Simulation summary

We ran r²SCAN on tetragonal TaO5As (space group P4/n, tetragonal) (remark: without LO-TO splitting) and found that its highest-frequency Γ mode without LO–TO splitting is 990 cm⁻¹.
When tetragonal TiZr2GeO8 (space group I-42m, tetragonal) is calculated with r²SCAN (remark: without LO-TO splitting), the highest-frequency Γ mode without LO–TO splitting is 766 cm⁻¹.
We ran r2SCANh on garnet Sm3Li3Te2O12 (remark: without LO-TO splitting) and found that its highest-frequency Γ mode without LO–TO splitting is 750 cm⁻¹.
We ran r2SCAN0 on tetragonal Re2Cs4O9 (space group P4/n, tetragonal) (remark: without LO-TO splitting) and found that its highest-frequency Γ mode without LO–TO splitting is 1052 cm⁻¹.
When trigonal B2P2O7F2 (space group P-3, trigonal) is calculated with r²SCAN (remark: without LO-TO splitting), the highest-frequency Γ mode without LO–TO splitting is 1332 cm⁻¹.
We ran r2SCANh on monoclinic Hf3CN2F10 (space group C2/m, monoclinic) (remark: without LO-TO splitting) and found that its highest-frequency Γ mode without LO–TO splitting is 2250 cm⁻¹.
When tetragonal NbTiLiO5 (space group I4/m, tetragonal) is calculated with r²SCAN (remark: without LO-TO splitting), the highest-frequency Γ mode without LO–TO splitting is 1039 cm⁻¹.
We ran r²SCAN on Al7O3(PO4)5 (space group P1) (remark: without LO-TO splitting) and found that its highest-frequency Γ mode without LO–TO splitting is 1280 cm⁻¹.
We ran r²SCAN on rhombohedral NaSbSe2 (space group R-3m, rhombohedral) (remark: without LO-TO splitting) and found that its highest-frequency Γ mode without LO–TO splitting is 192 cm⁻¹.
We ran r2SCANh on behierite (TaBO4) (remark: without LO-TO splitting) and found that its highest-frequency Γ mode without LO–TO splitting is 1018 cm⁻¹.
We ran r2SCANh on monoclinic Zn3TeS2 (space group Cc, monoclinic) (remark: without LO-TO splitting) and found that its highest-frequency Γ mode without LO–TO splitting is 317 cm⁻¹.
When monoclinic BiAsO3 (space group P2_1/c, monoclinic) is calculated with r2SCAN+D4 (remark: without LO-TO splitting), the highest-frequency Γ mode without LO–TO splitting is 742 cm⁻¹.
We ran r²SCAN on rhombohedral WNb2Mg4O12 (space group R-3, rhombohedral) (remark: without LO-TO splitting) and found that its highest-frequency Γ mode without LO–TO splitting is 868 cm⁻¹.
When BiSbB6O12 (space group P2) is calculated with r2SCANh (remark: without LO-TO splitting), the highest-frequency Γ mode without LO–TO splitting is 1511 cm⁻¹.
We ran HSEsol on tetragonal Al2MgTe4 (space group I-4, tetragonal) (remark: without LO-TO splitting) and found that its highest-frequency Γ mode without LO–TO splitting is 339 cm⁻¹.
We ran r2SCAN+rVV10 on triclinic Mg3K2Te4 (space group P1, triclinic) (remark: without LO-TO splitting) and found that its highest-frequency Γ mode without LO–TO splitting is 310 cm⁻¹.